We ran ωB97X-D3(BJ) on gaseous TaCl4(hfac) (name: tetrachloro(hexafluoroacetylacetonato)tantalum) and found that its zero-point energy is 2.004 eV.